tetragonal CdPbS2 (space group P4/mmm, No. 123)
functional: DFT-LDA
remark: doubtful: it includes the strain energy of another functional's geometry
mixing energy relative to PbS and CdS in the Fm-3m structure: 74.66 meV per atom